{"formula": "monoclinic B2 Ca1 Mn1 O6", "sg": "No. 15", "case": "(111)-oriented surface", "xc": "DFT-r2SCAN", "adsorption energy of H2O on a metal or metalloid ion [eV]": -0.84, "adsorption energy of NH3 on a metal or metalloid ion [eV]": -1.03, "adsorption energy of H2O on a metal or metalloid ion less that of NH3 [eV]": 0.19}
{"formula": "Re5B6", "sg": "P63/mmc", "xc": "DFT-r2SCAN", "volume [Å³/atom]": 10.1}
{"formula": "monoclinic Au1 Nb2 O10 Rb1 Ti2", "sg": "No. 11", "xc": "DFT-r2SCAN", "density [g/cm³]": 4.82, "energy above competing phases [meV/atom]": 46, "cohesive energy [eV/atom]": 6.14}
{"formula": "YClF2", "sg": "Cmcm", "xc": "HSE06+D3", "volume [Å³/atom]": 19.4}
{"formula": "cubic Ni1 P1 Se1", "sg": "No. 198", "xc": "DFT-r2SCAN", "shear modulus [GPa]": 66, "Young's modulus [GPa]": 168}
{"formula": "triclinic N9 Ti12 Zn8", "sg": "No. 2", "xc": "DFT-r2SCAN", "calculated band gap [eV]": 0.00}
{"formula": "orthorhombic Cs2 F5 Gd1 H1 Na1", "sg": "No. 38", "case": "site: Gd1", "xc": "PBEsol, at the ground state's structure", "estimated depth of Ce³⁺'s 5d level below the conduction band [eV]": 1.48}
{"formula": "Ge2Se3S", "sg": "I41/acd", "xc": "DFT-HSE06", "calculated band gap [eV]": 2.29}
{"formula": "ZrMnGe", "sg": "P-62m", "xc": "DFT-r2SCAN", "largest atomic moment [μB]": 3.50, "magnetisation [T]": 0.65, "size of the spin polarisation at Fermi level [%]": 1, "lead of parallel spins over the best other order [meV per magnetic atom]": 96}
{"formula": "rhombohedral Hf1 Ru8 Si7", "sg": "No. 166", "xc": "DFT-r2SCAN", "adsorption energy of O by r2SCAN [eV]": -1.10}
{"formula": "tetragonal Ag2 Ba1 Ge1 S4", "sg": "No. 121", "xc": "DFT-r2SCAN", "density [g/cm³]": 4.85, "energy above competing phases [meV/atom]": -33, "cohesive energy [eV/atom]": 3.87, "experiment": "density = 4.93 g/cm³ (tetragonal, calculated from X-ray cell)"}
{"formula": "rhombohedral Gd10 Lu3 O24 Sc3", "sg": "No. 146", "xc": "DFT-r2SCAN", "remark": "the magnetic order is undecided", "net magnetic moment [μB/atom]": 0.35}
{"formula": "tsumoite (BiTe)", "xc": "DFT-r2SCAN", "density [g/cm³]": 7.70, "energy above competing phases [meV/atom]": 3, "cohesive energy [eV/atom]": 2.50, "states at Fermi level [per eV per atom]": 0.02, "experiment": "density = 8.16 g/cm³ (tsumoite, measured specific gravity)"}
{"formula": "orthorhombic B2 Co6 Ge1", "sg": "No. 71", "xc": "DFT-r2SCAN", "shear modulus [GPa]": 109, "Young's modulus [GPa]": 283}
{"formula": "rhombohedral Ca1 K2 O8 S2", "sg": "No. 166", "case": "(11-20)-oriented surface", "xc": "DFT-r2SCAN", "surface energy [J/m2]": 0.38}
{"formula": "orthorhombic N2 Th1 Ti1", "sg": "No. 62", "case": "(110)-oriented surface", "xc": "DFT-r2SCAN", "surface energy [J/m2]": 1.71}
{"formula": "rhombohedral Lu1 O3 Rh1", "sg": "No. 148", "xc": "DFT-r2SCAN", "net magnetic moment [μB/atom]": 0.00}
{"formula": "CaMg2MoO6", "sg": "R3", "case": "neutral O vacancy", "xc": "DFT-r2SCAN", "change of the net moment by a vacancy [μB]": 2}
{"formula": "monoclinic Sn3 Te6 Y2", "sg": "No. 12", "xc": "DFT-HSE06", "calculated band gap [eV]": 1.11}
{"formula": "cubic Ir5 Ni24", "sg": "No. 217", "xc": "DFT-r2SCAN", "formation energy [eV/atom]": 0.07}
{"formula": "monoclinic Ba7 Cu1 Nb16 O48", "sg": "No. 6", "xc": "r²SCANh", "formation energy [eV/atom]": -3.03}
{"formula": "monoclinic Ge3 O16 Zr5", "sg": "No. 5", "xc": "DFT-r2SCAN", "density [g/cm³]": 5.97, "energy above competing phases [meV/atom]": 20, "cohesive energy [eV/atom]": 6.58}
{"formula": "orthorhombic As1 Sc3", "sg": "No. 63", "xc": "DFT-r2SCAN", "volume [Å³/atom]": 21.0}
{"formula": "RbTi3N4", "sg": "P63/mmc", "xc": "DFT-r2SCAN", "net magnetic moment [μB/atom]": 0.00}
{"formula": "InNbO4", "sg": "P2/c", "xc": "DFT-r2SCAN", "net magnetic moment [μB/atom]": 0.00}
{"formula": "B2 CoGa", "case": "(221)-oriented surface", "xc": "DFT-r2SCAN", "work function [eV]": 4.60}
{"formula": "tetragonal C5 Ta4 W1", "sg": "No. 87", "xc": "DFT-r2SCAN", "volume [Å³/atom]": 11.0}
{"formula": "monoclinic Ag3 Li1 O12 Ta4", "sg": "No. 6", "xc": "DFT-r2SCAN", "net magnetic moment [μB/atom]": 0.00}
{"formula": "Ba7Ir2O13", "sg": "P-1", "xc": "DFT-r2SCAN", "energy above competing phases [meV/atom]": 26}
{"formula": "HgCd2Te3", "sg": "Cc", "case": "Te vacancy", "xc": "the study of a defect in DD-RSH-CAM (with r²SCAN+rVV10's lattice and size correction)", "defect's acceptor level by DD-RSH-CAM, above the valence-band top [eV]": 1.22, "distance of the anion vacancy's deepest level from a band edge, by DD-RSH-CAM [eV]": 0.56, "defect's donor level by DD-RSH-CAM, below the conduction-band bottom [eV]": 0.56}
{"formula": "tetragonal In1 Re1 Ta1 Ti1", "sg": "No. 129", "xc": "DFT-r2SCAN", "density [g/cm³]": 12.13, "energy above competing phases [meV/atom]": 111, "cohesive energy [eV/atom]": 5.93, "states at Fermi level [per eV per atom]": 0.56}
{"formula": "triclinic Cu3 O4 Ti1", "sg": "No. 2", "xc": "r²SCAN+U", "formation energy [eV/atom]": -1.62}